## Li2CoGeO4 (space group Pc)
HSE results
HSE06 band gap: 3.98 eV

## tetragonal K<sub>3</sub>TiS<sub>4</sub> (space group P-42<sub>1</sub>c)
r²SCAN+rVV10 results
enthalpy of formation: -1.33 eV atom⁻¹

## cubic OsTe<sub>2</sub> (space group Pa-3)
r²SCAN+rVV10 results
enthalpy of formation: -0.15 eV atom⁻¹

## tetragonal Mg<sub>4</sub>CdS<sub>5</sub> (space group I-4)
a fit to the RPA's screening (on r²SCAN's bands) results
inverse screening length: 1.21 Å⁻¹

## Hg3AsS4Br (space group P63mc)
r²SCAN results
magnetic moment per atom: 0.00 Bohr magnetons per atom

## rhombohedral ThCoNi<sub>4</sub> (space group R-3m)
r²SCAN results
enthalpy of formation: -0.30 eV atom⁻¹

## tetragonal Mn<sub>2</sub>Pd<sub>5</sub>Ge (space group P4/mmm)
GGA-PBE results
magnetic moment per atom: 0.03 Bohr magnetons per atom

## cubic I₃IrSr₃ (space group #214)
r²SCAN+rVV10 results
enthalpy of formation: -1.28 eV atom⁻¹